Relaxed structures from a DFT study of interstitial C in GaAs (F-43m)

They can include metastable forms, forms that only their symmetry keeps from distorting, and reference structures, such as a clean host or a free molecule. Many lattices were held, and may come from another functional. Learned potentials proposed many of the starting structures, and made any amorphous part.

A supercell with the defect (32 As, 1 C and 32 Ga atoms, net moment 2 μB), relaxed in r2SCAN:
65
Lattice="0 0 -11.3358 11.3362 0 0 0 -11.3362 0" pbc="T T T"
Ga 2.863 -8.504 -11.33
Ga 5.66 -5.645 -11.319
Ga 2.853 -2.905 -11.311
Ga 5.604 -0.046 -11.298
Ga 0.247 -0.155 -11.182
As 9.851 -7.214 -10.038
As 6.983 -9.957 -9.862
As 4.254 -7.071 -9.903
As 1.375 -4.284 -9.923
As 7.106 -4.26 -9.908
As 4.22 -1.467 -9.873
As 9.91 -1.406 -9.931
As 1.521 -9.929 -9.829
Ga 8.536 -5.721 -8.551
Ga 8.493 -11.32 -8.502
Ga 5.652 -8.49 -8.472
Ga 11.311 -8.51 -8.541
Ga 2.814 -5.665 -8.502
Ga 5.687 -2.855 -8.485
Ga 11.318 -2.836 -8.506
Ga 2.867 -0.028 -8.423
As 4.277 -9.918 -7.074
As 9.919 -9.919 -7.087
As 1.385 -7.086 -7.11
As 7.104 -7.079 -7.091
As 4.24 -4.254 -7.084
As 9.9 -4.244 -7.093
As 1.382 -1.422 -7.06
As 7.103 -1.425 -7.081
Ga 2.859 -8.483 -5.732
Ga 8.497 -8.514 -5.675
Ga 5.685 -5.656 -5.686
Ga 11.323 -5.651 -5.687
Ga 2.817 -2.835 -5.67
Ga 5.666 -0.014 -5.684
Ga 11.301 -11.331 -5.636
Ga 8.528 -2.787 -5.623
As 1.504 -9.929 -4.329
As 7.018 -9.891 -4.295
As 9.911 -7.076 -4.261
As 4.228 -7.048 -4.291
As 1.39 -4.231 -4.252
As 7.1 -4.248 -4.261
As 4.255 -1.431 -4.264
As 9.859 -1.309 -4.135
Ga 0.259 -8.321 -3.022
Ga 5.622 -8.467 -2.873
Ga 2.874 -5.597 -2.852
Ga 8.499 -5.658 -2.826
Ga 5.659 -2.858 -2.847
Ga 11.309 -2.806 -2.834
Ga 2.863 -0.002 -2.834
Ga 8.282 -11.243 -2.719
As 7.008 -7.031 -1.453
As 4.266 -9.919 -1.416
C 8.905 -9.947 -1.395
As 1.52 -7.007 -1.421
As 9.92 -4.251 -1.416
As 4.278 -4.247 -1.416
As 1.505 -1.497 -1.423
As 6.997 -1.467 -1.388
As 10.735 -9.789 -1.326
Ga 8.239 -8.625 -0.102
Ga 11.302 -5.718 -0.017
Ga 8.491 -2.835 -0.016

A supercell with the defect (32 As, 1 C and 32 Ga atoms, net moment 2 μB), relaxed in PBEsol:
65
Lattice="0 0 -11.3358 11.3362 0 0 0 -11.3362 0" pbc="T T T"
Ga 2.86 -8.508 -11.332
Ga 5.657 -5.641 -11.316
Ga 2.83 -2.897 -11.31
Ga 5.6 -0.052 -11.298
Ga 0.24 -0.148 -11.184
As 9.842 -7.234 -10.057
As 6.972 -9.966 -9.856
As 4.252 -7.074 -9.905
As 1.367 -4.293 -9.927
As 7.111 -4.263 -9.908
As 4.214 -1.472 -9.875
As 9.908 -1.411 -9.934
As 1.533 -9.937 -9.82
Ga 11.312 -8.513 -8.552
Ga 8.549 -5.727 -8.556
Ga 8.494 -11.327 -8.505
Ga 5.648 -8.488 -8.466
Ga 2.814 -5.668 -8.504
Ga 5.685 -2.861 -8.49
Ga 11.321 -2.838 -8.51
Ga 2.879 -0.034 -8.41
As 4.277 -9.912 -7.058
As 9.919 -9.92 -7.096
As 1.378 -7.088 -7.115
As 7.107 -7.077 -7.096
As 4.239 -4.258 -7.086
As 9.899 -4.241 -7.097
As 1.384 -1.427 -7.06
As 7.098 -1.428 -7.086
Ga 2.841 -8.484 -5.723
Ga 8.495 -8.517 -5.68
Ga 5.684 -5.663 -5.689
Ga 11.323 -5.651 -5.69
Ga 2.82 -2.84 -5.669
Ga 5.674 -0.016 -5.679
Ga 8.523 -2.792 -5.627
Ga 11.292 -0.007 -5.646
As 1.489 -9.948 -4.323
As 7.033 -9.898 -4.286
As 4.224 -7.051 -4.292
As 9.907 -7.075 -4.269
As 7.096 -4.251 -4.263
As 1.394 -4.237 -4.254
As 4.257 -1.433 -4.265
As 9.854 -1.316 -4.142
Ga 0.263 -8.315 -3.03
Ga 5.625 -8.47 -2.879
Ga 8.502 -5.659 -2.829
Ga 2.886 -5.592 -2.85
Ga 5.669 -2.852 -2.845
Ga 11.305 -2.814 -2.846
Ga 2.869 -0.001 -2.835
Ga 8.324 -11.238 -2.709
As 7.004 -7.027 -1.458
As 4.269 -9.919 -1.418
C 8.938 -9.947 -1.397
As 1.527 -7.001 -1.425
As 9.92 -4.252 -1.418
As 4.276 -4.229 -1.413
As 1.488 -1.486 -1.442
As 7.007 -1.454 -1.393
As 10.744 -9.644 -1.198
Ga 8.217 -8.65 -0.118
Ga 11.296 -5.729 -0.022
Ga 8.488 -2.836 -0.019

A supercell with the defect (32 As, 1 C and 32 Ga atoms, net moment 2 μB), relaxed in RPBE:
65
Lattice="0 0 -11.3358 11.3362 0 0 0 -11.3362 0" pbc="T T T"
Ga 2.858 -8.51 -11.334
Ga 5.656 -5.641 -11.312
Ga 2.827 -2.9 -11.308
Ga 5.598 -0.055 -11.296
Ga 0.245 -0.155 -11.18
As 9.84 -7.237 -10.06
As 6.967 -9.965 -9.852
As 4.248 -7.073 -9.905
As 1.359 -4.293 -9.927
As 7.115 -4.267 -9.904
As 4.212 -1.477 -9.872
As 9.9 -1.406 -9.938
As 1.539 -9.94 -9.817
Ga 11.313 -8.513 -8.559
Ga 8.558 -5.73 -8.557
Ga 8.492 -11.323 -8.504
Ga 5.647 -8.48 -8.464
Ga 2.81 -5.665 -8.504
Ga 5.688 -2.863 -8.489
Ga 11.313 -2.833 -8.514
Ga 2.884 -0.036 -8.402
As 4.281 -9.911 -7.055
As 9.922 -9.919 -7.098
As 1.373 -7.087 -7.117
As 7.111 -7.075 -7.094
As 4.239 -4.259 -7.085
As 9.897 -4.239 -7.096
As 1.378 -1.428 -7.062
As 7.1 -1.43 -7.085
Ga 2.837 -8.483 -5.727
Ga 8.493 -8.522 -5.68
Ga 5.685 -5.662 -5.689
Ga 11.316 -5.654 -5.691
Ga 2.816 -2.84 -5.672
Ga 5.674 -0.02 -5.677
Ga 8.526 -2.79 -5.624
Ga 11.289 -0.006 -5.646
As 1.488 -9.951 -4.325
As 7.035 -9.902 -4.284
As 4.222 -7.051 -4.295
As 9.9 -7.078 -4.268
As 7.097 -4.251 -4.263
As 1.389 -4.239 -4.256
As 4.253 -1.434 -4.267
As 9.854 -1.314 -4.14
Ga 0.267 -8.305 -3.039
Ga 5.625 -8.469 -2.882
Ga 2.891 -5.583 -2.853
Ga 8.501 -5.659 -2.827
Ga 5.668 -2.85 -2.85
Ga 11.304 -2.814 -2.848
Ga 2.869 0.001 -2.833
Ga 8.331 -11.242 -2.71
As 7.001 -7.026 -1.458
As 4.272 -9.919 -1.418
C 8.947 -9.948 -1.391
As 1.534 -6.996 -1.426
As 9.921 -4.252 -1.417
As 4.281 -4.226 -1.409
As 1.489 -1.489 -1.444
As 7.007 -1.456 -1.392
As 10.76 -9.646 -1.201
Ga 8.215 -8.644 -0.112
Ga 11.294 -5.734 -0.024
Ga 8.486 -2.839 -0.02
